## Al4GeSe3 in P-3m1
DFT-r2SCAN results
volume: 25.4 Å³/atom